Simulation summary

PBEsol predicts that the (001) C49 TiSi2 surface (film 10.7 angstroms in thickness) has an average DOS within approximately ±0.2 eV of the Fermi level of 0.321 states/eV per atom.
WC gives the (110) cubic ordered Ba0.5Ca0.5 surface (space group Pm-3m) (film 19.6 angstroms in thickness) an average DOS within approximately ±0.2 eV of the Fermi level of 1.351 states/eV per atom.